## MnFeO$_4$B (Pnma)
r²SCAN+U results
average QTAIM atomic volume of Mn: 9.6 Å³
average QTAIM atomic volume of Fe: 7.9 Å³
average QTAIM atomic volume of B: 1.6 Å³
average QTAIM atomic volume of O: 13.1 Å³

## Li3In(PO4)2 (C2/m)
r2SCAN results
average QTAIM atomic volume of Li: 3.2 Å³
average QTAIM atomic volume of In: 11.2 Å³
average QTAIM atomic volume of P: 2.8 Å³
average QTAIM atomic volume of O: 14.4 Å³